DFT results

## NiAl in Pm-3m, in uniaxial strain normal to (110), lateral lattice held
PBEsol results
remark: past the first instability in r2SCAN
true axial stress σ$_{t}$ under 12% tensile strain: 24.2 GPa
true axial stress σ$_{t}$ under 15% tensile strain: 26.7 GPa
true axial stress σ$_{t}$ under 18% tensile strain: 28.2 GPa
true axial stress σ$_{t}$ under 21% tensile strain: 28.9 GPa
true axial stress σ$_{t}$ under 24% tensile strain: 28.5 GPa
true axial stress σ$_{t}$ under 27% tensile strain: 27.4 GPa

## titanium nitride in Fm-3m, under uniaxial strain perpendicular to (111), in-plane lattice parameters fixed
r2SCAN results
remark: past the first instability in r2SCAN
true axial stress σ$_{t}$ under 12% tensile strain: 51.8 GPa

## titanium aluminide in P4/mmm, CuAu-type (L1_0) structure, tension along [001] under constant 2 GPa triaxial (hydrostatic) tension, other stress components relaxed, stress and strain taken from the hydrostatic reference
r2SCAN results
remark: past the first instability in r2SCAN
true axial stress σ$_{t}$ under 35% tensile strain: 28.7 GPa
true axial stress σ$_{t}$ under 37.5% tensile strain: 28.7 GPa
true axial stress σ$_{t}$ under 40% tensile strain: 28.4 GPa
true axial stress σ$_{t}$ under 42.5% tensile strain: 27.9 GPa

## cobalt in P6$_{3}$/mmc, uniaxial tension along [0001] superimposed on a constant hydrostatic pressure of 4 GPa, other stress components relaxed, stress and strain relative to the hydrostatic state
PBEsol results
remark: past the first instability in PBEsol
true axial stress σ$_{t}$ under 27.5% tensile strain: 44.5 GPa
true axial stress σ$_{t}$ under 30% tensile strain: 44.4 GPa
true axial stress σ$_{t}$ under 32.5% tensile strain: 44.1 GPa
true axial stress σ$_{t}$ under 35% tensile strain: 43.6 GPa

## zinc oxide in P6$_{3}$mc, wurtzite, uniaxial strain perpendicular to the (11-20) plane, in-plane lattice parameters fixed
RPBE results
remark: past the first instability in r2SCAN
true axial stress σ$_{t}$ under 21% tensile strain: 19.8 GPa
true axial stress σ$_{t}$ under 24% tensile strain: 19.0 GPa

## Ni3 Sn4 in C2/m, Ni$_{3}$Sn$_{4}$ structure type (b < c < a, β = 105°), uniaxial-stress tensile loading along [100]
PBEsol results
true axial stress σ$_{t}$ under 1% tensile strain: 1.47 GPa
true axial stress σ$_{t}$ under 2.5% tensile strain: 3.48 GPa
true axial stress σ$_{t}$ under 5% tensile strain: 6.55 GPa
true axial stress σ$_{t}$ under 7.5% tensile strain: 9.18 GPa
true axial stress σ$_{t}$ under 10% tensile strain: 11.1 GPa
true axial stress σ$_{t}$ under 12% tensile strain: 12.1 GPa

## tantalum disilicide in P6$_{2}$22, C40 phase, under uniaxial tensile stress along [0001]
RPBE results
true axial stress σ$_{t}$ under 15% tensile strain: 32.0 GPa

## platinum dialuminide in Fm-3m, fluorite phase, constant 2 GPa hydrostatic tensile prestress, uniaxial tension along [100] with all other stresses relaxed, stress and strain measured from the prestressed state
PBEsol results
remark: past the first instability in r2SCAN
true axial stress σ$_{t}$ under 40% tensile strain: 32.3 GPa
true axial stress σ$_{t}$ under 42.5% tensile strain: 33.6 GPa
true axial stress σ$_{t}$ under 45% tensile strain: 34.5 GPa
true axial stress σ$_{t}$ under 47.5% tensile strain: 35.2 GPa
true axial stress σ$_{t}$ under 50% tensile strain: 35.7 GPa
true axial stress σ$_{t}$ under 52.5% tensile strain: 35.9 GPa

## sodium chloride in Fm-3m, tensile loading in the [111] direction, uniaxial stress state
r2SCAN results
remark: past the first instability in r2SCAN
true axial stress σ$_{t}$ under 22.5% tensile strain: 8.26 GPa
true axial stress σ$_{t}$ under 25% tensile strain: 9.00 GPa
true axial stress σ$_{t}$ under 27.5% tensile strain: 9.72 GPa
true axial stress σ$_{t}$ under 30% tensile strain: 10.3 GPa
true axial stress σ$_{t}$ under 32.5% tensile strain: 10.9 GPa
true axial stress σ$_{t}$ under 35% tensile strain: 11.4 GPa

## niobium carbide in Fm-3m, tensile loading in the [100] direction, uniaxial stress state
PBEsol results
true axial stress σ$_{t}$ under 1% tensile strain: 6.46 GPa
true axial stress σ$_{t}$ under 2.5% tensile strain: 14.8 GPa
true axial stress σ$_{t}$ under 5% tensile strain: 25.7 GPa

## strontium fluoride in Fm-3m, CaF2-type, under uniaxial tensile stress along [100]
RPBE results
true axial stress σ$_{t}$ under 1% tensile strain: 0.90 GPa
true axial stress σ$_{t}$ under 2.5% tensile strain: 2.24 GPa
true axial stress σ$_{t}$ under 5% tensile strain: 4.44 GPa
true axial stress σ$_{t}$ under 7.5% tensile strain: 6.61 GPa
true axial stress σ$_{t}$ under 10% tensile strain: 8.74 GPa
true axial stress σ$_{t}$ under 12.5% tensile strain: 10.8 GPa

## CeO2 in Fm-3m, fluorite-type structure, in tension along [100], other stresses relaxed
PBEsol results
remark: past the first instability in r2SCAN
true axial stress σ$_{t}$ under 52.5% tensile strain: 75.5 GPa
true axial stress σ$_{t}$ under 55% tensile strain: 74.9 GPa
true axial stress σ$_{t}$ under 57.5% tensile strain: 73.8 GPa

## gallium nitride in F-43m, tensile loading in the [110] direction, uniaxial stress state
RPBE results
true axial stress σ$_{t}$ under 1% tensile strain: 2.52 GPa
true axial stress σ$_{t}$ under 2.5% tensile strain: 6.07 GPa
true axial stress σ$_{t}$ under 5% tensile strain: 11.4 GPa
true axial stress σ$_{t}$ under 7.5% tensile strain: 15.9 GPa
true axial stress σ$_{t}$ under 10% tensile strain: 19.7 GPa
true axial stress σ$_{t}$ under 12.5% tensile strain: 22.7 GPa

## lithium fluoride in Fm-3m, tensile loading in the [110] direction, uniaxial stress state
PBEsol results
remark: past the first instability in r2SCAN
true axial stress σ$_{t}$ under 30% tensile strain: 12.9 GPa
true axial stress σ$_{t}$ under 32.5% tensile strain: 12.7 GPa

## BAs in F-43m, under a constant hydrostatic tension of 2 GPa, in tension along [100], other stresses relaxed, stress and strain counted from the hydrostatic state
RPBE results
true axial stress σ$_{t}$ under 15% tensile strain: 30.6 GPa
true axial stress σ$_{t}$ under 17.5% tensile strain: 34.3 GPa
true axial stress σ$_{t}$ under 20% tensile strain: 37.3 GPa
true axial stress σ$_{t}$ under 22.5% tensile strain: 39.5 GPa
true axial stress σ$_{t}$ under 25% tensile strain: 41.0 GPa
true axial stress σ$_{t}$ under 27.5% tensile strain: 41.9 GPa

## hafnium in P6$_{3}$/mmc, tensile loading in the [10-10] direction, uniaxial stress state
PBEsol results
remark: past the first instability in r2SCAN
true axial stress σ$_{t}$ under 7.5% tensile strain: 8.59 GPa
true axial stress σ$_{t}$ under 10% tensile strain: 9.49 GPa
true axial stress σ$_{t}$ under 12.5% tensile strain: 10.3 GPa
true axial stress σ$_{t}$ under 15% tensile strain: 11.3 GPa
true axial stress σ$_{t}$ under 17.5% tensile strain: 12.1 GPa
true axial stress σ$_{t}$ under 20% tensile strain: 12.6 GPa

## germanium in Fd-3m, ordered alloy formed by replacing 1 out of every 16 Ge atoms with C, F-43m Ge$_{15}$C cell, zero net charge, [111] tensile loading, transverse and shear stresses relaxed
RPBE results
true axial stress σ$_{t}$ under 1% tensile strain: 1.18 GPa
true axial stress σ$_{t}$ under 2.5% tensile strain: 2.80 GPa
true axial stress σ$_{t}$ under 5% tensile strain: 5.29 GPa
true axial stress σ$_{t}$ under 7.5% tensile strain: 7.21 GPa
true axial stress σ$_{t}$ under 8.8% tensile strain: 7.80 GPa
true axial stress σ$_{t}$ under 10% tensile strain: 7.96 GPa

## ruthenium monosilicide in Pm-3m, uniaxial tension along [111] superimposed on a constant hydrostatic pressure of 8 GPa, other stress components relaxed, stress and strain relative to the hydrostatic state
RPBE results
remark: past the first instability in r2SCAN
true axial stress σ$_{t}$ under 10% tensile strain: 16.9 GPa
true axial stress σ$_{t}$ under 12.5% tensile strain: 19.0 GPa
true axial stress σ$_{t}$ under 15% tensile strain: 20.5 GPa
true axial stress σ$_{t}$ under 17.5% tensile strain: 21.3 GPa
true axial stress σ$_{t}$ under 20% tensile strain: 21.8 GPa
true axial stress σ$_{t}$ under 22.5% tensile strain: 22.1 GPa

## ruthenium in Fm-3m, tensile loading in the [211] direction, uniaxial stress state
r2SCAN results
remark: past the first instability in r2SCAN
true axial stress σ$_{t}$ under 7.5% tensile strain: 30.4 GPa
true axial stress σ$_{t}$ under 10% tensile strain: 37.2 GPa
true axial stress σ$_{t}$ under 12.5% tensile strain: 42.2 GPa
true axial stress σ$_{t}$ under 15% tensile strain: 45.6 GPa
true axial stress σ$_{t}$ under 17.5% tensile strain: 47.4 GPa
true axial stress σ$_{t}$ under 19% tensile strain: 47.6 GPa

## magnesium aluminate in Fd-3m, spinel, [111] tension, all other stress components relaxed
r2SCAN results
true axial stress σ$_{t}$ under 1% tensile strain: 3.70 GPa
true axial stress σ$_{t}$ under 2.5% tensile strain: 9.19 GPa
true axial stress σ$_{t}$ under 5% tensile strain: 18.0 GPa
true axial stress σ$_{t}$ under 7.5% tensile strain: 26.2 GPa
true axial stress σ$_{t}$ under 10% tensile strain: 33.9 GPa
true axial stress σ$_{t}$ under 12.5% tensile strain: 40.1 GPa

## boron phosphide in F-43m, tensile loading in the [111] direction, uniaxial stress state
r2SCAN results
true axial stress σ$_{t}$ under 1% tensile strain: 4.17 GPa
true axial stress σ$_{t}$ under 2.5% tensile strain: 10.0 GPa
true axial stress σ$_{t}$ under 5% tensile strain: 18.7 GPa
true axial stress σ$_{t}$ under 7.5% tensile strain: 25.8 GPa
true axial stress σ$_{t}$ under 10% tensile strain: 31.3 GPa
true axial stress σ$_{t}$ under 12.5% tensile strain: 34.9 GPa

## zirconium carbide in Fm-3m, tensile loading in the [110] direction, uniaxial stress state
r2SCAN results
true axial stress σ$_{t}$ under 1% tensile strain: 3.99 GPa
true axial stress σ$_{t}$ under 2.5% tensile strain: 9.71 GPa
true axial stress σ$_{t}$ under 5% tensile strain: 18.4 GPa
true axial stress σ$_{t}$ under 7.5% tensile strain: 26.0 GPa
true axial stress σ$_{t}$ under 10% tensile strain: 32.5 GPa
true axial stress σ$_{t}$ under 12.5% tensile strain: 38.1 GPa

## tungsten in Im-3m, ordered alloy formed by replacing 1 out of every 16 W atoms with Se, uncharged W$_{15}$Se ordered cell, symmetry Pm-3m, pulled along [100] under uniaxial stress
r2SCAN results
true axial stress σ$_{t}$ under 15% tensile strain: 26.6 GPa
true axial stress σ$_{t}$ under 16.2% tensile strain: 26.2 GPa
true axial stress σ$_{t}$ under 17.5% tensile strain: 25.1 GPa

## palladium silicide in P-62m, Fe$_{2}$P prototype, [2-1-10] tensile loading, all other stresses zero
r2SCAN results
true axial stress σ$_{t}$ under 1% tensile strain: 0.98 GPa
true axial stress σ$_{t}$ under 2.5% tensile strain: 2.18 GPa
true axial stress σ$_{t}$ under 5% tensile strain: 3.77 GPa
true axial stress σ$_{t}$ under 7.5% tensile strain: 4.95 GPa
true axial stress σ$_{t}$ under 10% tensile strain: 5.91 GPa
true axial stress σ$_{t}$ under 12.5% tensile strain: 6.95 GPa

## Mo3Al in Pm-3n, Cr3Si-type structure, in tension along [100], other stresses relaxed
PBEsol results
true axial stress σ$_{t}$ under 1% tensile strain: 3.88 GPa
true axial stress σ$_{t}$ under 2.5% tensile strain: 9.22 GPa
true axial stress σ$_{t}$ under 5% tensile strain: 17.0 GPa
true axial stress σ$_{t}$ under 7.5% tensile strain: 23.6 GPa
true axial stress σ$_{t}$ under 10% tensile strain: 29.0 GPa
true axial stress σ$_{t}$ under 12.5% tensile strain: 33.2 GPa

## Al3 Ir1 in P6$_{3}$/mmc, Na$_{3}$As prototype, [0001] tensile loading, all other stresses zero
r2SCAN results
true axial stress σ$_{t}$ under 1% tensile strain: 3.42 GPa
true axial stress σ$_{t}$ under 2.5% tensile strain: 8.05 GPa
true axial stress σ$_{t}$ under 5% tensile strain: 14.5 GPa
true axial stress σ$_{t}$ under 7.5% tensile strain: 19.5 GPa
true axial stress σ$_{t}$ under 10% tensile strain: 23.3 GPa
true axial stress σ$_{t}$ under 12.5% tensile strain: 26.0 GPa

## molybdenum in Im-3m, ordered alloy formed by replacing 1 out of every 16 Mo atoms with Zr, uncharged Mo$_{15}$Zr ordered cell, symmetry Pm-3m, pulled along [100] under uniaxial stress
r2SCAN results
true axial stress σ$_{t}$ under 1% tensile strain: 3.65 GPa
true axial stress σ$_{t}$ under 2.5% tensile strain: 8.79 GPa
true axial stress σ$_{t}$ under 5% tensile strain: 16.4 GPa
true axial stress σ$_{t}$ under 7.5% tensile strain: 22.7 GPa
true axial stress σ$_{t}$ under 10% tensile strain: 27.2 GPa
true axial stress σ$_{t}$ under 11.2% tensile strain: 28.3 GPa

## CoAl in Pm-3m, under a constant hydrostatic pressure of 4 GPa, in tension along [100], other stresses relaxed, stress and strain counted from the hydrostatic state
RPBE results
remark: past the first instability in r2SCAN
true axial stress σ$_{t}$ under 57.5% tensile strain: 43.7 GPa
true axial stress σ$_{t}$ under 60% tensile strain: 44.0 GPa
true axial stress σ$_{t}$ under 62.5% tensile strain: 44.0 GPa
true axial stress σ$_{t}$ under 65% tensile strain: 43.8 GPa
true axial stress σ$_{t}$ under 67.5% tensile strain: 43.4 GPa
true axial stress σ$_{t}$ under 70% tensile strain: 42.7 GPa

## SiO2 in P42/mnm, rutile-type structure, in tension along [001], other stresses relaxed
PBEsol results
true axial stress σ$_{t}$ under 1% tensile strain: 5.81 GPa
true axial stress σ$_{t}$ under 2.5% tensile strain: 13.8 GPa
true axial stress σ$_{t}$ under 5% tensile strain: 25.5 GPa
true axial stress σ$_{t}$ under 7.5% tensile strain: 35.2 GPa
true axial stress σ$_{t}$ under 10% tensile strain: 43.1 GPa
true axial stress σ$_{t}$ under 12.5% tensile strain: 49.5 GPa

## aluminum nitride in F-43m, tensile loading in the [110] direction, uniaxial stress state
RPBE results
true axial stress σ$_{t}$ under 1% tensile strain: 2.97 GPa
true axial stress σ$_{t}$ under 2.5% tensile strain: 7.06 GPa
true axial stress σ$_{t}$ under 5% tensile strain: 13.1 GPa
true axial stress σ$_{t}$ under 7.5% tensile strain: 18.1 GPa
true axial stress σ$_{t}$ under 10% tensile strain: 22.2 GPa
true axial stress σ$_{t}$ under 12.5% tensile strain: 25.5 GPa

## titanium dioxide in P4$_{2}$/mnm, rutile-type structure, uniaxial tension along [001], other stresses relaxed
PBEsol results
remark: past the first instability in r2SCAN
true axial stress σ$_{t}$ under 45% tensile strain: 49.3 GPa

## diplatinum silicide in I4/mmm, tensile loading in the [001] direction, uniaxial stress state
RPBE results
true axial stress σ$_{t}$ under 1% tensile strain: 1.52 GPa
true axial stress σ$_{t}$ under 2.5% tensile strain: 3.93 GPa
true axial stress σ$_{t}$ under 5% tensile strain: 7.62 GPa
true axial stress σ$_{t}$ under 7.5% tensile strain: 10.8 GPa
true axial stress σ$_{t}$ under 10% tensile strain: 13.9 GPa
true axial stress σ$_{t}$ under 12.5% tensile strain: 16.6 GPa